Calculated properties

transition-state theory on rev-vdW-DF2//r²SCAN+rVV10 (no better than guessing on published processes) predicts that the initial uptake of bis(ethylbenzene)molybdenum with no inhibitor on bare Mo(110) versus α-cristobalite SiO2(101) with 4.9 Cl per nm² (partial pressure of the precursor: 10 Pa) (remark: this method missed its lab check on sticking probabilities; first steps on ideal surfaces, not a film's selectivity; this approach missed its lab check on selectivity; uptake on Mo(110) may be too high; uptake on chlorinated cristobalite is rough) has a log10 of the uptake rate on Mo(110) over that on chlorinated cristobalite (150 °C) of 29.8, a log10 of the uptake rate on Mo(110) over that on chlorinated cristobalite (250 °C) of 25.0 and a log10 of the uptake rate on Mo(110) over that on chlorinated cristobalite (350 °C) of 21.7.